Computed values

Q³ α-cristobalite SiO2(101) surface (4.9 SiOH nm⁻²), band of the antisymmetric C-H stretch of CH3 bonded to Ga (4 modes per cell) at the reacting site after the step O-H* + GaMe3 → O-GaMe2* + CH4, 1.6 nm² cell by r2SCAN+rVV10 (remark: not checked against measurements; the product may have lower forms) → infrared band strength per cell for out-of-plane polarisation 12 km/mol
otherwise H-covered Si(110), band of the Si-H stretch of SiH bonded to three Si (one mode per cell) at the reacting site after the step NH3(g) → NH2* + H* (at two bonded surface atoms (bare Si and bare Si)), 1.3 nm² cell by r2SCAN+rVV10 (remark: not checked against measurements; this method's intensities are noisy on Si and Ge, and weak ones by twofold or more; the product may have lower forms) → infrared band strength per cell for out-of-plane polarisation 9.0 km/mol